r2SCAN predicts that ScTi2Pd8 [C2/m] has a field gradient Vzz (Sc) of -1.19 ×10²¹ V/m², a field gradient's asymmetry (Sc) of 0.86, a quadrupole coupling size (Sc) of 6.33 MHz, a highest NQR line (Sc) of 1.25 MHz, a field gradient Vzz (Ti) of 0.60 ×10²¹ V/m² and a field gradient's asymmetry (Ti) of 0.95.
r2SCAN gives PbMgCdF6 [P-31c] a field gradient Vzz (Cd) of 5.65 ×10²¹ V/m², a field gradient's asymmetry (Cd) of 0.00, a field gradient Vzz (F) of -4.95 ×10²¹ V/m² and a field gradient's asymmetry (F) of 0.46.
r2SCAN+rVV10 predicts that PtLaTe [C2/m, monoclinic] has a field gradient Vzz (La) of 5.52 ×10²¹ V/m², a field gradient's asymmetry (La) of 0.59, a quadrupole coupling size (La) of 27.5 MHz, a highest NQR line (La) of 5.68 MHz, a field gradient Vzz (Te) of -16.6 ×10²¹ V/m² and a field gradient's asymmetry (Te) of 0.84.
r2SCAN gives RuAgCl6 [R-3, rhombohedral] a field gradient Vzz (Cl) of 19.0 ×10²¹ V/m², a field gradient's asymmetry (Cl) of 0.30, a quadrupole coupling size (Cl) of 37.5 MHz and a highest NQR line (Cl) of 19.0 MHz.
r2SCAN gives Ga3Hf4 [P6/mmm, hexagonal] a field gradient Vzz (Ga) of 6.13 ×10²¹ V/m², a field gradient's asymmetry (Ga) of 0.92, a quadrupole coupling size (Ga) of 25.4 MHz and a highest NQR line (Ga) of 14.4 MHz.
r2SCAN+rVV10 predicts that AgCsS4 [P2_12_12_1, orthorhombic] has a field gradient Vzz (Cs) of -5.04 ×10²¹ V/m², a field gradient's asymmetry (Cs) of 0.76, a quadrupole coupling size (Cs) of 0.418 MHz, a highest NQR line (Cs) of 0.084 MHz, a field gradient Vzz (Ag) of -7.45 ×10²¹ V/m² and a field gradient's asymmetry (Ag) of 0.89.
r2SCAN+rVV10 gives NpPb2Rb3Se6 [C2/m, monoclinic] a field gradient Vzz (Pb) of -1.00 ×10²¹ V/m² and a field gradient's asymmetry (Pb) of 0.78.
r2SCAN gives orthorhombic TaNaO3 [Pnma, orthorhombic] a field gradient Vzz (Na) of -0.61 ×10²¹ V/m², a field gradient's asymmetry (Na) of 0.78, a quadrupole coupling size (Na) of 1.52 MHz, a highest NQR line (Na) of 0.835 MHz, a field gradient Vzz (Ta) of 1.79 ×10²¹ V/m² and a field gradient's asymmetry (Ta) of 0.52.
r2SCAN gives Rh9CrMg2 [P4/mmm, tetragonal] a field gradient Vzz (Mg) of 0.13 ×10²¹ V/m², a field gradient's asymmetry (Mg) of 0.00, a quadrupole coupling size (Mg) of 0.615 MHz, a highest NQR line (Mg) of 0.185 MHz, a field gradient Vzz (Cr) of -0.75 ×10²¹ V/m² and a field gradient's asymmetry (Cr) of 0.00.
r2SCAN gives ZrCu2Li2S4 [C2/m, monoclinic] a field gradient Vzz (Li) of 0.122 ×10²¹ V/m², a field gradient's asymmetry (Li) of 0.12, a quadrupole coupling size (Li) of 0.118 MHz, a highest NQR line (Li) of 0.059 MHz, a field gradient Vzz (Cu) of 0.92 ×10²¹ V/m² and a field gradient's asymmetry (Cu) of 0.64.
r2SCAN+rVV10 predicts that BaAg2S2 [I41/amd] has a field gradient Vzz (Ag) of -21.2 ×10²¹ V/m², a field gradient's asymmetry (Ag) of 0.18, a field gradient Vzz (Ba) of 1.72 ×10²¹ V/m², a field gradient's asymmetry (Ba) of 0.00, a quadrupole coupling size (Ba) of 9.83 MHz and a highest NQR line (Ba) of 4.91 MHz.
r2SCAN predicts that Pd4Te [Fdd2] has a field gradient Vzz (Te) of 8.78 ×10²¹ V/m² and a field gradient's asymmetry (Te) of 0.59.
r2SCAN predicts that Sc3Mg3Pt2Au [P-62m] has a field gradient Vzz (Sc) of 2.06 ×10²¹ V/m², a field gradient's asymmetry (Sc) of 0.19, a quadrupole coupling size (Sc) of 11.0 MHz, a highest NQR line (Sc) of 2.34 MHz, a field gradient Vzz (Mg) of -0.46 ×10²¹ V/m² and a field gradient's asymmetry (Mg) of 0.32.
r2SCAN predicts that SnCa2O4 [Pccn, orthorhombic] has a field gradient Vzz (Ca) of 2.63 ×10²¹ V/m², a field gradient's asymmetry (Ca) of 0.61, a quadrupole coupling size (Ca) of 2.59 MHz, a highest NQR line (Ca) of 0.534 MHz, a field gradient Vzz (Sn) of -8.53 ×10²¹ V/m² and a field gradient's asymmetry (Sn) of 0.49.
r2SCAN gives Zn4Ag4La3 [Immm, orthorhombic] a field gradient Vzz (Ag) of -5.84 ×10²¹ V/m² and a field gradient's asymmetry (Ag) of 0.37.
r2SCAN predicts that Hf2SeS2 [Immm, orthorhombic] has a field gradient Vzz (S) of 0.40 ×10²¹ V/m², a field gradient's asymmetry (S) of 0.97, a quadrupole coupling size (S) of 0.664 MHz and a highest NQR line (S) of 0.380 MHz.
r2SCAN+rVV10 predicts that C11H17ClPd [P-1, triclinic] has a field gradient Vzz (Cl) of 8.04 ×10²¹ V/m², a field gradient's asymmetry (Cl) of 0.99, a quadrupole coupling size (Cl) of 15.9 MHz and a highest NQR line (Cl) of 9.15 MHz.
r2SCAN predicts that Ga2Pd5Ni [Pbam, orthorhombic] has a field gradient Vzz (Ni) of 2.98 ×10²¹ V/m², a field gradient's asymmetry (Ni) of 0.34, a quadrupole coupling size (Ni) of 11.7 MHz, a highest NQR line (Ni) of 5.95 MHz, a field gradient Vzz (Ga) of 2.25 ×10²¹ V/m² and a field gradient's asymmetry (Ga) of 0.11.
r2SCAN gives Ga2AgIrBa [P4/mmm, tetragonal] a field gradient Vzz (Ga) of -24.2 ×10²¹ V/m², a field gradient's asymmetry (Ga) of 0.19, a quadrupole coupling size (Ga) of 99.9 MHz and a highest NQR line (Ga) of 50.2 MHz.
r2SCAN predicts that SmLiGe [P-62m, hexagonal] has a field gradient Vzz (Li) of 0.05 ×10²¹ V/m², a field gradient's asymmetry (Li) of 0.35, a quadrupole coupling size (Li) of 0.047 MHz and a highest NQR line (Li) of 0.024 MHz.
r2SCAN gives TiUNa2N4 [P2/m, monoclinic] a field gradient Vzz (Ti) of -7.03 ×10²¹ V/m², a field gradient's asymmetry (Ti) of 0.56, a quadrupole coupling size (Ti) of 42.0 MHz and a highest NQR line (Ti) of 8.70 MHz.
r2SCAN predicts that AlGa4Au3Ca2 [P-4m2, tetragonal] has a field gradient Vzz (Ca) of 1.63 ×10²¹ V/m², a field gradient's asymmetry (Ca) of 0.05, a quadrupole coupling size (Ca) of 1.61 MHz, a highest NQR line (Ca) of 0.345 MHz, a field gradient Vzz (Al) of -1.42 ×10²¹ V/m² and a field gradient's asymmetry (Al) of 0.00.
r2SCAN+U+rVV10 gives CrYKCl6 [C2/c, monoclinic] a field gradient Vzz (K) of -0.83 ×10²¹ V/m², a field gradient's asymmetry (K) of 0.02, a quadrupole coupling size (K) of 1.20 MHz, a highest NQR line (K) of 0.602 MHz, a field gradient Vzz (Y) of 3.03 ×10²¹ V/m² and a field gradient's asymmetry (Y) of 0.54.
r2SCAN gives CuNbO3F [P-1] a field gradient Vzz (Cu) of -12.1 ×10²¹ V/m², a field gradient's asymmetry (Cu) of 0.13, a quadrupole coupling size (Cu) of 64.2 MHz, a highest NQR line (Cu) of 32.2 MHz, a field gradient Vzz (Nb) of 6.08 ×10²¹ V/m² and a field gradient's asymmetry (Nb) of 0.08.